Calculated properties

compound & space group & case & method & remark & result \\
\hline
tetragonal Al₉Cu₂Ir & P4/mmm, #123 & point defect Zn_Al (site 4 of 4), 1 in 36 & r2SCAN meta-GGA & - & unit-cell edge length a 3.870 Å; unit cell dimension c 11.62 Å; average of the 12 shortest interatomic distances from the doping site 2.739 Å; ΔV/V (per-atom volumes) -0.251 % \\
cubic BiSnBa₂O₆ & Fm3̄m, #225 & point defect Pb_Bi, 1 in 4 & MS-PBEl & doubtful: it includes the strain energy of another functional's geometry & substitution energy 0.40 eV \\
trigonal Mo₄W₃Ta₂ & P3̄m1, #164 & (112̄0) facet, 8.9 Å film & HSE06 hybrid DFT & - & calculated bandgap 0.00 eV \\
hexagonal Zn₃Pd₂Sc & P6/mmm, #191 & - & r2SCAN+SOC & - & mean density of states in a window of roughly ±0.4 eV centred on E_F 0.524 states/eV per atom \\
tetragonal Al₈CoSc₂ & P4/mmm, #123 & neutral point defect Cᵢ, 33-atom cell, from the pure elements & r2SCAN+rVV10 & - & ΔE_f 0.78 eV \\
Ti2SiAsTe2 & - & neutral Te vacancy in a sheet, 24-atom cell & vdW-DF-cx & - & mean density of states in a window of roughly ±0.4 eV centred on E_F 0.500 states/eV per atom \\
monoclinic TiZrSr₂O₆ & C2/m, #12 & neutral point defect V_Zr, 40-atom cell, from the pure elements & DFT (PBEsol) & - & ΔE_f 15.90 eV \\
MoWS₂Te₂ & - & point defect As_S (next to 1 Mo and 2 W) in a sheet, 1 in 12 & DFT (PBEsol) & doubtful & ionisation energy 4.40 eV \\